Q: What does binary-encounter-Bethe (BEB) theory on Hartree-Fock orbitals with an ωB97M-V threshold give for gaseous TiF(NH2) (name: amidofluorotitanium) (remark: not checked against measurements; Hartree-Fock's electronic state may differ from DFT's)?
A: The peak electron-impact total ionization cross section (TICS) is 7.14 Å² and the electron energy at which the ionization cross section peaks is 87 eV.

Q: What does binary-encounter-Bethe (BEB) theory on Hartree-Fock orbitals with an ωB97M-V threshold give for gaseous FeCpCl(CO)2 (name: dicarbonylchloro(cyclopentadienyl)iron) (remark: not checked against measurements; Hartree-Fock's electronic state may differ from DFT's)?
A: The peak electron-impact total ionization cross section (TICS) is 21.6 Å² and the electron energy at which the ionization cross section peaks is 84 eV.

Q: What does binary-encounter-Bethe (BEB) theory on Hartree-Fock orbitals with an ωB97M-V threshold give for gaseous SiCl(OEt) (name: chloro(ethoxo)silicon) (remark: not checked against measurements)?
A: The peak electron-impact total ionization cross section (TICS) is 12.6 Å² and the electron energy at which the ionization cross section peaks is 74 eV.

Q: What does binary-encounter-Bethe (BEB) theory on Hartree-Fock orbitals with an ωB97M-V threshold give for gaseous SnCl3(O2CH) (name: trichloro(formato)tin) (remark: not checked against measurements)?
A: The peak electron-impact total ionization cross section (TICS) is 15.6 Å² and the electron energy at which the ionization cross section peaks is 78 eV.